Q: What does PBEsol give for tetragonal Li1 N2 Ta1 (space group I$\bar{4}$2d)?
A: The bulk modulus is 79 GPa.

Q: What does PET-OMAD-S (machine-learned potential) give for orthorhombic Si11 Sn1 (space group Pmm2)?
A: The bulk modulus is 82 GPa.

Q: What does PBEsol give for LuSi2NbO8 (space group I-4)?
A: The bulk modulus is 230 GPa.

Task: estimate the PET-OMat-S (machine-learned potential) result for half-Heusler ZrPdGe.
Answer: bulk modulus 125 GPa

Task: estimate the HSE06 result for monoclinic C1 Sc1 Y1 (space group P2/m).
Answer: bulk modulus 77 GPa

Task: estimate the MACE-MPA-0+D3(BJ) (machine-learned potential) result for tetragonal N4 Sc2 Sn1 Zn1 (space group I$\bar{4}$).
Answer: bulk modulus 128 GPa

Task: estimate the PBEsol result for trigonal N2 O1 Zr6 (space group P$\bar{3}$1m).
Answer: bulk modulus 164 GPa

Task: estimate the HSE06 result for monoclinic K3 Sc3 Se5 Te1 (space group Cm).
Answer: bulk modulus 41 GPa

Q: What does PET-OMat-S (machine-learned potential) give for CrAg3Te4 (space group P-43m)?
A: The bulk modulus is 23 GPa.

Task: estimate the PET-MAD-S 1.6 (machine-learned potential) result for Ge7C3 (space group Imm2).
Answer: bulk modulus 116 GPa

Q: What does PBEsol give for rhombohedral Mg6 S2 Se5 Zn1 (space group R3m)?
A: The bulk modulus is 52 GPa.

Task: estimate the PET-MAD-S 1.6 (machine-learned potential) result for tetragonal Bi1 Nb1 Si1 (space group P4/nmm).
Answer: bulk modulus 112 GPa

Task: estimate the EAM (force field) result for MoPd8 (space group I4/mmm).
Answer: bulk modulus 171 GPa

Task: estimate the HSE06 result for rhombohedral Ag1 Al3 Zr2 (space group R$\bar{3}$m).
Answer: bulk modulus 121 GPa

Q: What does vdW-DF3-opt2 give for rhombohedral I2 S1 Sr2 (space group R$\bar{3}$m)?
A: The bulk modulus is 20 GPa.

Task: estimate the BEEF-vdW result for TiPd2In (space group Fm-3m).
Answer: bulk modulus 132 GPa